DFT results

LDA run on AuAl (Pm3̄m) finished: volume per atom = 15.7 Å3/atom